When GdNi4As2 in P42/mnm is calculated with r²SCAN, the total magnetic moment per atom is 0.00 μ_B/atom.
When Cd3BeTe4 in I-42m is calculated with r²SCAN, the total magnetic moment per atom is 0.00 μ_B/atom.